compound	system	functional	remark	result
amorphous InGaZnO4 of low density (5.53 g/cm³)	Ga atom (bonded to 4 O; 3.72 Å from the defect) at interstitial H (charge -1; as H on metal; nearest metals Zn at 1.8 Å, In at 1.9 Å, Ga at 2.6 Å, Zn at 2.7 Å and Ga at 3.4 Å)	r²SCAN	such values missed their lab check; a learned potential made the glass; usually not the lowest form at this charge	NQCC C_Q for Ga-71 14.8 MHz; asymmetry parameter η of the electric field gradient tensor 0.42
Ga2O3 in the amorphous phase	Ga atom (bonded to 4 O at 1.83 to 1.87 Å) (the 2nd highest in coupling of 3 such), quenched structure 4, no defects	r²SCAN with semicore states	such values missed their lab check; a learned potential made the glass	NQCC C_Q for Ga-71 15.1 MHz
amorphous In-Ga-Zn oxide (In:Ga:Zn = 1:3:2)	Ga atom (bonded to 5 O; 3.74 Å from the defect) at an O vacancy (charge +2; the missing O was bonded to 2 In, 1 Ga and 1 Zn; nearest metals In at 2.1 Å, Ga at 2.2 Å, Zn at 2.5 Å, Zn at 3.6 Å and In at 3.6 Å)	LAK on r²SCAN geometries	such values missed their lab check; a learned potential made the glass; the sign means little, as η is near 1	NQCC C_Q for Ga-71 -16.3 MHz
amorphous In-Ga oxide (In:Ga = 1:1)	Ga atom (bonded to 4 O; 1.69 Å from the defect) at an O vacancy (charge +2; the missing O was bonded to 1 In and 2 Ga; nearest metals Ga at 1.7 Å, Ga at 1.8 Å, In at 2.1 Å, Ga at 3.0 Å and Ga at 3.2 Å)	LAK on r²SCAN geometries	such values missed their lab check; a learned potential made the glass	NQCC C_Q for Ga-71 15.3 MHz
amorphous In-Ga-Zn oxide (In:Ga:Zn = 4:2:3)	Ga atom (bonded to 4 O; 2.79 Å from the defect) at interstitial H (charge -1; as H on metal; nearest metals In at 1.8 Å, In at 2.0 Å, Ga at 2.8 Å, Zn at 3.3 Å and Zn at 3.4 Å)	HSE06 on r²SCAN geometries	such values missed their lab check; a learned potential made the glass; usually not the lowest form at this charge; includes a lasting rearrangement of the glass	NQCC C_Q for Ga-71 -16.7 MHz
amorphous In-Ga oxide (In:Ga = 1:5)	Ga atom (bonded to 5 O; 3.23 Å from the defect) at interstitial H (charge -1; as H on metal; nearest metals Ga at 1.7 Å, In at 2.0 Å, Ga at 3.1 Å, Ga at 3.2 Å and Ga at 3.2 Å)	r²SCAN	such values missed their lab check; a learned potential made the glass; usually not the lowest form at this charge; includes a lasting rearrangement of the glass	NQCC C_Q for Ga-71 -19.5 MHz; asymmetry parameter η of the electric field gradient tensor 0.61